compound & symmetry & system & functional & relative change in the (001) interplanar spacing [%] \\
\hline
layered perovskite SRO214 & I4/mmm, no. 139 & (001) biaxial strain, ε = -0.8% & GGA-PBE & 0.521 \\
GdRu2Ge2 & I4/mmm, no. 139 & (001) biaxial strain, ε = -0.5% & GGA-PBEsol & 0.544 \\
Zr2SnSiO8 & I-4m2 & +2% biaxial strain in the (001) plane & GGA-PBE & -1.260 \\
PbSnSeTe & P4/mmm, no. 123 & (001) biaxial strain, ε = +3% & GGA-PBE & -0.451 \\
La3Sc3Tl2C2 & P-4m2, no. 115 & (001) biaxial strain, ε = +1.5% & GGA-PBEsol & -0.801 \\
Sr2TiNbO6 & P4/mmm & +0.75% biaxial strain in the (001) plane & GGA-PBE & -0.411 \\
Sr2RuNbO6 & I4/m, no. 87 & (001) biaxial strain, ε = +0.75% & GGA-PBEsol & -0.453 \\
Hf2CoPt3Si4 & P-4m2 & +1.5% biaxial strain in the (001) plane & GGA-PBE & -1.634 \\
Hf3ZrO8 & P-42m & +1.6% biaxial strain in the (001) plane & GGA-PBE & -0.597 \\
TaRuCoAl & P4mm, no. 99 & (001) biaxial strain, ε = +1.5% & GGA-PBEsol & -0.969 \\
Hf4CN & I-4m2, no. 119 & (001) biaxial strain, ε = -2.25% & GGA-PBEsol & 1.486 \\
Mo5B2Si & I4/mcm, no. 140 & (001) biaxial strain, ε = -2.4% & r²SCAN & 2.364 \\
NdAlSi & I4_1md, no. 109 & (001) biaxial strain, ε = +1.5% & GGA-PBE & -0.742 \\
L10 FeNi & P4/mmm & -2% biaxial strain in the (001) plane & GGA-PBEsol & 1.978 \\
Rb4FeSbCl12 & P4/mmm & -3% biaxial strain in the (001) plane & GGA-PBE & 3.364 \\
Ruddlesden–Popper Li2SrNb2O7 & I4/mmm, no. 139 & (001) biaxial strain, ε = +2% & GGA-PBE & -2.512 \\
CdHgSe2 & P-4m2, no. 115 & (001) biaxial strain, ε = -0.5% & GGA-PBEsol & 0.746 \\
Ba2ZrPbO6 & P4/mmm, no. 123 & (001) biaxial strain, ε = +3% & GGA-PBE & -1.545 \\
BaNiSnTe4 & I-4, no. 82 & (001) biaxial strain, ε = -0.75% & GGA-PBE & 0.645 \\
HfZrNbN3 & I4mm, no. 107 & (001) biaxial strain, ε = +1.6% & GGA-PBE & -0.698 \\
HfSiSe (hafnium silicon selenide) & P4/nmm, no. 129 & (001) biaxial strain, ε = +2% & GGA-PBEsol & -1.461 \\
BaFeCoAs2 & I-4m2, no. 119 & (001) biaxial strain, ε = +2% & GGA-PBE & -2.091 \\
RuPdZnPb & P4mm, no. 99 & (001) biaxial strain, ε = -0.8% & GGA-PBEsol & 0.914 \\
RuCoNi2Si8 & P4mm & +1% biaxial strain in the (001) plane & GGA-PBE & -1.222 \\